Simulation summary

According to EAM (force field), TiCo5 [F-43m, #216] has a G_VRH of 64.32 GPa, a VRH-averaged elastic modulus E of 170.8 GPa, an elastic stiffness c11 of 230.4 GPa, an elastic stiffness c12 of 133.4 GPa, an elastic stiffness c44 of 77.68 GPa and an isotropic Poisson ratio (VRH) of 0.328.
According to rVV10, C19Cr2Fe3O19Sb2 [P-1] (remark: doubtful: the cell isn't fully relaxed) has a computed band gap of 1.51 eV.
According to PET-OMat-S (machine-learned potential), K2ScH5 [P4/mmm] (on the lattice of K2AlH5) has a B0 of 29 GPa.
At the r2SCAN meta-GGA level, La2CuAu3Sn4 [P-4m2, #115] (-0.8% biaxial strain parallel to (110)) shows a cell parameter a of 4.595 Å, a c-axis lattice parameter of 11.21 Å, a mass density of 9.870 g cm⁻³, a ⟨dNN⟩ of 2.840 Å, a d_min(Sn–first shell) of 2.640 Å and a longest Sn bond length in the first coordination shell of 2.791 Å.
At the DD-RSH-CAM level, TaVP2O10 [P4mm, #99] (pressure: 6 GPa) shows a computed minimum direct band gap of 4.568 eV and a median optical excitation energy of 10.34 eV.
At the LAK level, MgHg5Se6 [R32, #155] shows a volume of 30.9 Å³ per atom.
According to r2SCAN+rVV10, Sc2SeTe2 [R-3m] (+2.4% biaxial strain in the (0001) plane) has a volume of 28.4 Å³ per atom.
At the PET-OMAD-S (machine-learned potential) level, NaCu2AsSe4 [P-42m, #111] shows a volume of 23.4 Å³ per atom.